{"formula": "KInTe2", "sg": "I4/mcm", "xc": "the study of doping limits (r2SCAN+rVV10, against HSE06's band edges)", "EC − EF at the n-type doping limit [eV]": -0.399}
{"formula": "CdIn2GeAs4", "sg": "I-42m, #121", "xc": "the study of doping limits (r2SCAN+rVV10, against HSE06's band edges)", "EC − EF at the n-type doping limit [eV]": -0.29, "p-type dopability limit above the valence band edge [eV]": 0.13}
{"formula": "ordered CdTe0.5Se0.5", "sg": "P-4m2, #115", "xc": "the study of doping limits (r2SCAN+rVV10, against HSE06's band edges)", "EC − EF at the n-type doping limit [eV]": -0.65, "p-type dopability limit above the valence band edge [eV]": -0.18}
{"formula": "Sm2Se2S", "sg": "Cmcm, #63", "xc": "the study of doping limits (r2SCAN+rVV10, against HSE06's band edges)", "EC − EF at the n-type doping limit [eV]": -1.21, "p-type dopability limit above the valence band edge [eV]": -0.49}
{"formula": "ZnSnSbAs", "sg": "Cc", "xc": "the study of doping limits (r2SCAN+rVV10, against HSE06's band edges)", "EC − EF at the n-type doping limit [eV]": -0.08, "p-type dopability limit above the valence band edge [eV]": -0.40}
{"formula": "PSBr", "sg": "P2_1/c, #14", "xc": "the study of doping limits (r2SCAN+rVV10, against HSE06's band edges)", "EC − EF at the n-type doping limit [eV]": 0.62}
{"formula": "alpha-Ga2O3", "sg": "R-3c, #167", "xc": "the study of doping limits (r2SCAN, against HSE06's band edges)", "EC − EF at the n-type doping limit [eV]": -0.33, "p-type dopability limit above the valence band edge [eV]": 1.11}
{"formula": "RbMgP", "sg": "P4/nmm, #129", "xc": "the study of doping limits (r2SCAN, against HSE06's band edges)", "EC − EF at the n-type doping limit [eV]": 0.04, "p-type dopability limit above the valence band edge [eV]": -0.27}
{"formula": "Ag2GeO3", "sg": "P2_12_12_1, #19", "xc": "the study of doping limits (r2SCAN+rVV10, against HSE06's band edges)", "EC − EF at the n-type doping limit [eV]": -0.45, "p-type dopability limit above the valence band edge [eV]": -0.53}
{"formula": "zinc-blende MgTe", "xc": "the study of doping limits (r2SCAN, against HSE06's band edges)", "EC − EF at the n-type doping limit [eV]": -0.12, "p-type dopability limit above the valence band edge [eV]": 0.26, "lower of the n-type and p-type doping limits [eV]": -0.12}
{"formula": "rutile SnO2", "xc": "the study of doping limits (r2SCAN, against HSE06's band edges)", "EC − EF at the n-type doping limit [eV]": -2.52, "p-type dopability limit above the valence band edge [eV]": 0.58}
{"formula": "Cu2GeTeS2", "sg": "Imm2, #44", "xc": "the study of doping limits (r2SCAN+rVV10, against HSE06's band edges)", "EC − EF at the n-type doping limit [eV]": 0.22, "p-type dopability limit above the valence band edge [eV]": -0.54, "max(n-type doping limit below CBM, p-type doping limit above VBM) [eV]": 0.22}
{"formula": "La3SbO3", "sg": "C2/m, #12", "xc": "the study of doping limits (r2SCAN, against HSE06's band edges)", "EC − EF at the n-type doping limit [eV]": 0.50, "p-type dopability limit above the valence band edge [eV]": -0.34}
{"formula": "Y6MgSi2S14", "sg": "P3, #143", "xc": "the study of doping limits (r2SCAN, against HSE06's band edges)", "EC − EF at the n-type doping limit [eV]": 0.84, "p-type dopability limit above the valence band edge [eV]": 0.85}
{"formula": "zinc-blende InAs", "sg": "F-43m, #216", "xc": "the study of doping limits (r2SCAN, against HSE06's band edges)", "EC − EF at the n-type doping limit [eV]": -1.35, "p-type dopability limit above the valence band edge [eV]": -0.73}
{"formula": "HgTeSe2", "sg": "C2/m, #12", "xc": "the study of doping limits (r2SCAN+rVV10, against HSE06's band edges)", "EC − EF at the n-type doping limit [eV]": 0.34, "p-type dopability limit above the valence band edge [eV]": -0.24}
{"formula": "BaLaCuTe3", "sg": "Cmcm", "xc": "the study of doping limits (r2SCAN+rVV10, against HSE06's band edges)", "EC − EF at the n-type doping limit [eV]": 0.26, "p-type dopability limit above the valence band edge [eV]": 0.20}
{"formula": "HoAgTe2", "sg": "P-42_1m, #113", "xc": "the study of doping limits (r2SCAN+rVV10, against HSE06's band edges)", "EC − EF at the n-type doping limit [eV]": 0.57, "p-type dopability limit above the valence band edge [eV]": -0.22}
{"formula": "Cu2CdSnTeSe3", "sg": "Cm, #8", "xc": "the study of doping limits (r2SCAN+rVV10, against HSE06's band edges)", "EC − EF at the n-type doping limit [eV]": 0.10, "p-type dopability limit above the valence band edge [eV]": 0.02, "lower of the n-type and p-type doping limits [eV]": 0.02}
{"formula": "ZnAl4As4Se", "sg": "R3m, #160", "xc": "the study of doping limits (r2SCAN, against HSE06's band edges)", "EC − EF at the n-type doping limit [eV]": 0.59, "p-type dopability limit above the valence band edge [eV]": 0.36}
{"formula": "ordered CuAlTe1.5Se0.5", "sg": "C2, #5", "xc": "the study of doping limits (r2SCAN+rVV10, against HSE06's band edges)", "EC − EF at the n-type doping limit [eV]": 1.193, "p-type dopability limit above the valence band edge [eV]": -0.22}
{"formula": "Na2ZnO2", "sg": "P2_1/c, #14", "xc": "the study of doping limits (r2SCAN, against HSE06's band edges)", "EC − EF at the n-type doping limit [eV]": -0.34, "p-type dopability limit above the valence band edge [eV]": 0.51}
{"formula": "Ca3MgSe4", "sg": "P4/mmm, #123", "xc": "the study of doping limits (r2SCAN+rVV10, against HSE06's band edges)", "EC − EF at the n-type doping limit [eV]": 0.10}
{"formula": "NaLuTe2", "sg": "R-3m", "xc": "the study of doping limits (r2SCAN+rVV10, against HSE06's band edges)", "EC − EF at the n-type doping limit [eV]": -0.51, "p-type dopability limit above the valence band edge [eV]": -0.26, "max(n-type doping limit below CBM, p-type doping limit above VBM) [eV]": -0.26}
{"formula": "La4Ti3O12", "sg": "R-3, #148", "xc": "the study of doping limits (r2SCAN, against HSE06's band edges)", "EC − EF at the n-type doping limit [eV]": 0.24}
{"formula": "rock-salt SrPo", "xc": "the study of doping limits (r2SCAN+rVV10, against HSE06's band edges)", "EC − EF at the n-type doping limit [eV]": -1.19, "p-type dopability limit above the valence band edge [eV]": -0.55}
{"formula": "La3GaO6", "sg": "Cmc2_1, #36", "xc": "the study of doping limits (r2SCAN, against HSE06's band edges)", "EC − EF at the n-type doping limit [eV]": 0.98, "p-type dopability limit above the valence band edge [eV]": 1.09}
{"formula": "Ag2HgSnSe3S", "sg": "Cm, #8", "xc": "the study of doping limits (r2SCAN+rVV10, against HSE06's band edges)", "EC − EF at the n-type doping limit [eV]": -0.11, "p-type dopability limit above the valence band edge [eV]": 0.27}
{"formula": "Ag2SnSe3", "sg": "Cc, #9", "xc": "the study of doping limits (r2SCAN+rVV10, against HSE06's band edges)", "EC − EF at the n-type doping limit [eV]": -0.172, "p-type dopability limit above the valence band edge [eV]": 0.12}
{"formula": "beta-Zn2P2O7", "xc": "the study of doping limits (r2SCAN, against HSE06's band edges)", "EC − EF at the n-type doping limit [eV]": 1.62, "p-type dopability limit above the valence band edge [eV]": 1.16}
{"formula": "Ag2InAlSe4", "sg": "I-4", "xc": "the study of doping limits (r2SCAN+rVV10, against HSE06's band edges)", "EC − EF at the n-type doping limit [eV]": 0.337, "p-type dopability limit above the valence band edge [eV]": 0.10}
{"formula": "ordered Hg0.8Cd0.2S", "sg": "P3m1, #156", "xc": "the study of doping limits (r2SCAN+rVV10, against HSE06's band edges)", "EC − EF at the n-type doping limit [eV]": -0.77, "p-type dopability limit above the valence band edge [eV]": 0.09, "lower of the n-type and p-type doping limits [eV]": -0.77}